First-principles data

Si1 Ta2 [#140], substrate-free layer, 0.72 nm thick, parallel to the (100) plane, 7 atomic layers, symmetric Si termination; PBEsol on rescaled r²SCAN geometries (remark: this method missed its lab check on elements' work functions); workfunction ϕ 4.64 eV